DFT results

Formula, System, Method, Remark, κL at 200 K [W/(m K)], κL at 400 K [W/(m K)], κL at 600 K [W/(m K)]
3C-carborundum, "fluorine interstitial, charge +1, no free-carrier scattering, 1e20 defects/cm³", r²SCAN + T-matrix and Boltzmann transport, "this method missed its lab check on dopants that give free carriers; the defect's scattering is probably a little low; may not be converged in the phonon mesh; rough, as an atom is too loosely held to be harmonic", 466, 232, 157